Simulation summary

Within r2SCAN meta-GGA, the (1 3 0) face of orthorhombic LiNb2O5 (space group Cmcm, #63) is found to have a surface energy per unit area of 0.95 J/m2.
Within r2SCAN meta-GGA, the (10-11) face of hexagonal LaRh3B2 (space group P6/mmm, #191) is found to have a surface energy per unit area of 1.43 J/m2.
Within r2SCAN meta-GGA, the (10-12) face of hexagonal V2GeN (space group P6_3/mmc, #194) is found to have a surface energy per unit area of 1.69 J/m2.
The (1 0 1) face of tetragonal Cs3CoF5 (space group I4/mcm, #140) was studied in r2SCAN meta-GGA, where its surface energy per unit area equals 0.25 J/m2.
The (10-10) surface of ZrFe6Sn6 (space group P6/mmm) was studied in r2SCAN meta-GGA, where its surface energy per unit area equals 1.17 J/m2.
The (3 1 -1) face of monoclinic MnFe4Ge6 (space group C2, #5) was studied in r2SCAN meta-GGA, where its surface energy per unit area equals 1.22 J/m2.
The (5 1 -1) face of monoclinic PtIn (space group C2/m, #12) was studied in r2SCAN meta-GGA, where its surface energy per unit area equals 1.11 J/m2.
Within r2SCAN meta-GGA, the (1 1 0) face of cubic CuBC4N4 (space group P-43m, #215) is found to have a surface energy per unit area of 0.29 J/m2.
Within r2SCAN meta-GGA, the (01-18) surface of Mn2Pd3CuIn2 (space group R3m) is found to have a surface energy per unit area of 1.23 J/m2.
Within r2SCAN meta-GGA, the (10-10) face of hexagonal SmRhSn (space group P-62m, #189) is found to have a surface energy per unit area of 1.32 J/m2.
The (1 1 -1) face of monoclinic AgInI4 (space group P2/c, #13) was studied in r2SCAN+rVV10, where its surface energy per unit area equals 0.17 J/m2.
The (0 2 1) face of monoclinic Tl2S3 (space group Cc, #9) was studied in r2SCAN+rVV10, where its surface energy per unit area equals 0.33 J/m2.
Within r2SCAN+rVV10, the (2 1 0) face of orthorhombic Cs2MoS4 (space group Pnma, #62) is found to have a surface energy per unit area of 0.25 J/m2.
The (100) surface of A15 Mo3Si (space group Pm-3n) was studied in r2SCAN meta-GGA, where its surface energy per unit area equals 2.78 J/m2.
The (0 1 0) face of triclinic La3CoCu (space group P-1, #2) (spin-paired calculation) was studied in r2SCAN meta-GGA, where its surface energy per unit area equals 0.76 J/m2.
The (0 0 1) face of orthorhombic Hf3SiC (space group Cmcm, #63) was studied in r2SCAN meta-GGA, where its surface energy per unit area equals 2.38 J/m2.